Computed values

crystal	space group	method	remark	Curie–Weiss temperature [K]
VAuGa	P4/nmm, tetragonal	DFT (r2SCAN)	With all its spins parallel, the crystal lies 29 meV per spin above this order in r2SCAN, which is far less than in the model. So its spins don't follow the model, and none of these values can be relied on	-1180